CH2CNH adsorbed on Al/Cu-terminated η2-CuAl(001) (axes b < c < a) | rev-vdW-DF2 | nearest surface Al distance from adsorbate C 2.06 Å | nearest surface Al distance from adsorbate N 1.94 Å | length of the C–H bond in the adsorbed state 1.10 Å | C–C bond length in the adsorbate 1.43 Å | length of the C–N bond in the adsorbed state 1.35 Å | length of the N–H bond in the adsorbed state 1.03 Å
CH$_{2}$C(CH)NH$_{2}$ on θ-CuAl$_{2}$(101), Al/Cu termination | rev-vdW-DF2 (remark: the surface itself rearranges) | nearest surface Al distance from adsorbate C 1.97 Å | nearest surface Cu distance from adsorbate C 2.12 Å | length of the C–H bond in the adsorbed state 1.10 Å | maximum C-C bond length within the adsorbate 1.48 Å | length of the C–N bond in the adsorbed state 1.36 Å | longest nitrogen-hydrogen bond length in the adsorbate 1.02 Å